DFT-r2SCAN run on In3Si on amorphous HfO2 (remark: a learned potential made the glass; this method failed a lab check: effective work function on HfO₂) finished: effective work function = 3.964 eV
DFT-HSE06 run on B_Ge at the NiGe(212)/Ge(001) interface, 1.55×10¹⁴ per cm² (remark: a coarse k-mesh; this method puts another site lower; an idealized interface; the same calculation in r2SCAN failed its lab check) finished: change in electron barrier height upon doping = 0.07 eV